When an Os atom (bonded to 4 O) of gaseous osmium tetroxide (OsO4) (gas phase, single molecule) is calculated with HSE06 ΔSCF on r2SCAN+rVV10 geometries (remark: its lab check passed, but lacked some of these elements; its calibration, in a metal, may not carry over; functionals disagree widely; less sure for a transition metal in a compound), the core-level Os 4f7/2 binding energy (from the vacuum level, calibrated to one measured line) is 65.69 eV.